r2SCAN meta-GGA run on Cd3 S2 Te1 [P63mc, #186], (10-10) surface, 11.1 Å thick film finished: electron affinity (EA) = 4.23 eV
HSE06 hybrid DFT run on Ba2YB2O6Cl [P21/m], neutral O vacancy (site 3 of 4), 48-atom cell (remark: doubtful) finished: calculated largest spacing between adjacent energy levels near the Fermi level = 3.044 eV
r2SCAN+rVV10 run on Ca1 Pb1 Sr1 [Pnma, #62], Sn substitutional on Pb (Sn_Pb), substituted fraction x = 1/8 finished: calculated largest spacing between adjacent energy levels near the Fermi level = 0.583 eV, calculated HOMO-LUMO gap = 0.583 eV
MACE-MPA-0 (machine-learned potential) run on La1 Ru1 Sn1 [C2/m, #12], neutral missing Ru atom (V_Ru), 36-atom cell, chemical potentials of the pure elements finished: formation energy E_f = 0.32 eV
HSE12 run on Bi2 Ge1 Se4 [R-3m, #166], 2D sheet, 2-layer-thick film finished: electron affinity (EA) = 4.79 eV
HSE06+D3(BJ) run on MoReS3Se [Cm], sheet, 1 layer finished: calculated E_g = 0.00 eV
HSE06 hybrid DFT run on alpha-Sn [Fd-3m], Be substituting for Sn, 1 in 32 finished: D(E) averaged from about 0.4 eV below to about 0.4 eV above E_F = 0.230 states/eV per atom
HSE06 hybrid DFT run on GaAl5 [P-6m2], Cu substituting for Ga, 1 in 4 (remark: doubtful: it includes the strain energy of another functional's geometry) finished: energy of substitution = -0.04 eV